DFT results

aminated m-HfO2(001) with 3.8 bridging NH2/nm² and 3.8 bridging OH/nm², Hf atom (in C8H25HfN4; bonded to 4 N, and to O and N of the surface) of reacted Hf(NMe2)4 (turned into C8H25HfN4 (with H from the slab, on N and O)), adsorption density 0.95 nm⁻² by HSE06 ΔSCF on r2SCAN+rVV10 geometries (remark: its lab check passed, but had no case like this; the surface is metastable, as it has a lower form; its calibration, in a metal, may not carry over; other products may be lower; less sure for a transition metal in a compound) => Hf 4f7/2 core-level binding energy (CLBE, from the surface's pre-adsorption vacuum level, aligned to one measured peak) 20.00 eV
amorphous indium-zinc oxide (1:2 In:Zn), O atom (bonded to 1 In and 3 Zn; 3.40 Å from the defect) at an O vacancy holding two H (charge 0; as two H on metals; the missing O was bonded to 2 In and 1 Zn; nearest metals Zn at 1.8 Å, In at 1.9 Å, In at 2.4 Å, In at 3.1 Å and Zn at 3.6 Å) by r2SCAN (remark: such values missed their lab check; a learned potential made the glass) => NQCC C_Q for ¹⁷O -3.59 MHz, EFG asymmetry parameter η 0.60